Computed values

We ran r2SCAN+rVV10 on Na2Zn2(C2O4)3·2H2O (space group #14) and found that its G is 14.7 GPa, its Young's modulus E is 38.6 GPa, its ν is 0.32, its calculated density is 2.61 g/cm^3, its modulus of hydrostatic compression is 28.0 GPa and its elastic anisotropy index Aᵁ is 1.8.